DFT results

MgSnS₃ (R-3) by r2SCAN+rVV10 → average volume per atom 20.9 Å³ per atom
Cd₂SbI (P-4m2) by r2SCAN+rVV10 → average volume per atom 36.9 Å³ per atom
CeThN₂Te (P3m1) by r²SCAN → average volume per atom 21.2 Å³ per atom
LuPtZn (Pnma) by GGA-PBEsol → average volume per atom 18.1 Å³ per atom
Ru₂Ga₂Al (I4/mmm) by r²SCAN → average volume per atom 13.7 Å³ per atom
YRh₃B₂ (P6/mmm) by r2SCAN+rVV10 → average volume per atom 13.0 Å³ per atom
SrPtRh₂O₆ (Cmmm) by r²SCAN → average volume per atom 12.0 Å³ per atom
Cu₃S₄ (P-3m1) by r²SCAN → average volume per atom 17.0 Å³ per atom